MoSn₂ [P6₂22] by DFT (PBEsol) (remark: doubtful: it includes the strain energy of another functional's geometry) → formation energy 0.1 eV per atom
NiCo₂Si₆ [Immm], (100) surface, 3.8 Å thin film by DFT-LDA (remark: doubtful: it includes the strain energy of another functional's geometry) → surface energy 1.9 J/m²
CuO [P4₂/mmc], Li-for-Cu substitution, substitution level 1/16 by DFT (PBE) → lattice constant a 2.944 Å, lattice constant c 5.154 Å, mean distance from the doped site to its 4 nearest neighbours 2.034 Å, change in volume per atom -0.713 %
Ge₂SiN₄ [Cc], In-for-Ge substitution (site 1 of 2), substitution level 1/8 by DFT (PBEsol) → substitution energy 2.7 eV
orthorhombic TiNiSi [Pnma] by r2SCAN meta-GGA → formation energy -0.9 eV per atom
Pd₃Ni₄ [R-3m] by SevenNet-l3i5 (machine-learned potential) → formation energy 0.1 eV per atom
KNaTe [Pnma] by MS2 (remark: doubtful: it includes the strain energy of another functional's geometry) → formation energy -1.1 eV per atom
AgCuClBr [P3m1], (11-20) surface, 7.9 Å film by DFT-LDA (remark: doubtful: it includes the strain energy of another functional's geometry) → surface energy 0.1 J/m²